Calculated properties

We ran DFT-PBEsol on the Au-In-Sn compound Au$_{2}$InSn (I$\bar{4}$m2) (lattice parameters set to Au$_{2}$PdSn values) and found that its mean nearest-neighbor separation is 2.906 Å and its mean distance d$_{avg}$ of the 12 nearest atoms from the In site is 2.909 Å.

When Zr3S2Se4 (P3m1) (on the lattice of Ti3S2Se4) is calculated with r²SCAN+D3(BJ), the mean nearest-neighbor separation is 2.575 Å and the mean distance d$_{avg}$ of the 6 nearest atoms from the Zr site is 2.590 Å.

We ran DFT-r2SCAN on Cl$_{6}$GeSbTl (P312) (lattice parameters set to TlGeSbBr$_{6}$ values) and found that its mean nearest-neighbor separation is 2.789 Å and its mean distance d$_{avg}$ of the 2 nearest atoms from the Cl site is 2.722 Å.

When Ba$_{3}$SrTa$_{2}$O$_{9}$ (barium strontium tantalum oxide) (P$\bar{3}$m1) (under biaxial strain of +2% in the (0001) plane, other dimensions fixed) is calculated with DFT-r2SCAN, the mean nearest-neighbor separation is 2.195 Å, the minimum distance from Ba to its nearest neighbors is 2.905 Å and the longest Ba bond length in the first coordination shell is 3.044 Å.

We ran DFT-PBEsol on PtZnF$_{4}$ (platinum zinc fluoride) (I$\bar{4}$) (lattice parameters set to PdZnF$_{4}$ values) and found that its mean nearest-neighbor separation is 1.924 Å and its mean distance d$_{avg}$ of the 4 nearest atoms from the Pt site is 1.977 Å.

We ran DFT-r2SCAN on the Ru-Rh-Ga compound RuRh$_{4}$Ga$_{5}$ (P4/mmm) (lattice parameters set to RuRh$_{4}$Al$_{5}$ values) and found that its mean nearest-neighbor separation is 2.559 Å and its average first-shell bond length around the Ga site is 2.668 Å.

When GeSi5C2 (Pmm2) (+3.6% uniaxial strain along [100], other dimensions held) is calculated with DFT-r2SCAN, the mean nearest-neighbor separation is 2.119 Å, the minimum distance from Si to its nearest neighbors is 1.982 Å and the longest Si bond length in the first coordination shell is 2.307 Å.

We ran DFT-r2SCAN on BrCaNSr (P6$_{3}$mc) (lattice parameters set to SrCaNI values) and found that its mean nearest-neighbor separation is 2.763 Å and its mean distance d$_{avg}$ of the 6 nearest atoms from the Br site is 3.334 Å.

When HfWTi$_{2}$Si$_{4}$ (hafnium tungsten titanium silicide) (Pm) (lattice parameters set to HfZrTi$_{2}$Si$_{4}$ values) is calculated with DFT-r2SCAN, the mean nearest-neighbor separation is 2.536 Å and the mean distance d$_{avg}$ of the 7 nearest atoms from the W site is 2.707 Å.

We ran DFT-r2SCAN on Ga2Al2PAs3 (R3m) (on the lattice of In2Al2PAs3) and found that its mean nearest-neighbor separation is 2.511 Å and its mean distance d$_{avg}$ of the 4 nearest atoms from the Ga site is 2.520 Å.

We ran DFT-HSE06 on Al$_{3}$CuGaInO$_{8}$ (R3m) (under biaxial strain of -1.5% in the (0001) plane, other dimensions fixed) and found that its mean nearest-neighbor separation is 1.914 Å, its minimum distance from O to its nearest neighbors is 1.875 Å and its longest O bond length in the first coordination shell is 2.024 Å.

We ran DFT-r2SCAN on MgTi$_{3}$N (magnesium titanium nitride) (Pm$\bar{3}$m) (lattice parameters set to MgZr$_{3}$N values) and found that its mean nearest-neighbor separation is 2.447 Å and its mean distance d$_{avg}$ of the 2 nearest atoms from the Ti site is 2.259 Å.

When SrTe (Pm-3m) (on the lattice of BaTe) is calculated with DFT-HSE06, the mean nearest-neighbor separation is 3.660 Å and the mean distance d$_{avg}$ of the 8 nearest atoms from the Sr site is 3.660 Å.

When the Nb-V-W compound NbVW (P$\bar{3}$m1) (+1.8% shear, axes [0001] and [1$\bar{1}$00]) is calculated with DFT-r2SCAN, the mean nearest-neighbor separation is 2.683 Å, the minimum distance from Nb to its nearest neighbors is 2.664 Å and the longest Nb bond length in the first coordination shell is 3.203 Å.

When the Mo-Pt compound Mo$_{5}$Pt (Cmmm) (lattice parameters set to V$_{5}$Pt values) is calculated with DFT-r2SCAN, the mean nearest-neighbor separation is 2.533 Å and the average first-shell bond length around the Mo site is 2.744 Å.

When the Nb-Ta compound NbTa$_{3}$ (P4/mmm) (lattice parameters set to NbMo$_{3}$ values) is calculated with DFT-PBEsol, the mean nearest-neighbor separation is 2.738 Å and the mean distance d$_{avg}$ of the 8 nearest atoms from the Ta site is 2.738 Å.